[PBEsol on HSE06 geometries] monoclinic HfO2 (P21/c, monoclinic), Os at the Hf position (Os_Hf), charge +2, spin 1, about C1 symmetry, nucleus: Os with 7 O at 1.88 to 2.09 Å, part of the defect and with the most spin (remark: transition-metal guests' couplings missed their lab check; the orbital term is left out, and may be large; the isotropic part lacks core polarization): axial part b of the ¹⁸⁹Os hyperfine interaction (A∥ = a_iso + 2b) = 22.1 MHz
[r2SCAN molecular dynamics] rearranged form of amorphous SiO2 with F, one impact of a neutral 50 eV Ar atom, incident at 30° from the normal, on a line that passes 1.22 Å from F at the top and 0.88 Å from O 3.1 Å below the top, slab at 0 K (remark: one trajectory, not a mean; a learned potential made the glass): max. Ar depth relative to the highest host atom (positive below, negative above) = 2.38 Å, minimum over time of the distance from the projectile to the nearest F atom = 1.59 Å, minimum over time of the distance from the projectile to the nearest O atom = 1.78 Å, minimum over time of the distance from the projectile to the nearest Si atom = 1.65 Å, highest recoil energy among the slab's oxygen atoms = 5.84 eV, highest recoil energy among the slab's silicon atoms = 6.44 eV